{"compound": "clean, distorted cubic TaN(100) surface", "system": "C atom (bonded to 3 H and Pt, and to Ta of the surface) of intact adsorbed Pt(MeCp)Me3, θ = 0.65 nm⁻²", "method": "r2SCAN on r2SCAN+rVV10 geometries", "remark": "the thin slab distorts; the surface is metastable, as it has a lower form; partly dissociated, with a bond stretched by over 18%", "ground-state Bader charge of C [e]": -0.23, "final-state Bader charge of C, including the core-hole charge [e]": -1.10, "gain in QTAIM electron population of the adsorbate due to the core hole (exaggerates the charge transfer)": 0.44}